DFT results

| crystal | symmetry | case | theory | result |
|---|---|---|---|---|
| Ba₂AgAu₄As₃ | P4̄m2, no. 115 | - | PBEsol+D3(BJ) | density of states within about 0.2 eV of the Fermi level 0.284 states/eV per atom |
| TaCo2P2 | P-3m1 | on the lattice of ZrCo2P2 | HSE | density of states within about 0.2 eV of the Fermi level 0.396 states/eV per atom |
| AgLaYAl | F4̄3m, no. 216 | - | HSE | density of states within about 0.2 eV of the Fermi level 0.660 states/eV per atom; mean Fermi velocity 2.888 10⁵ m/s; shear modulus (Hill average) 28.14 GPa; Young's modulus (Hill average) 72.68 GPa; elastic constant C11 84.45 GPa; elastic constant C12 44.94 GPa |
| Y₃PtNi₂ | P4/mmm, no. 123 | - | LDA | density of states within about 0.2 eV of the Fermi level 0.653 states/eV per atom |